Calculated properties

* zinc arsenate (Zn3(AsO4)2) (space group No. 14): r²SCAN shifted to the HSE06 gap refractive index at 589 nm (at 5° from c) 1.80, refractive index at 589 nm (nearly perpendicular to the bc plane) 1.82, refractive index at 589 nm (along b) 1.82
* Al2 Co1 Mn1 (space group No. 139): DFT-r2SCAN mean Bader basin volume (Mn) 15.4 Å³, mean Bader basin volume (Co) 19.5 Å³, mean Bader basin volume (Al) 7.6 Å³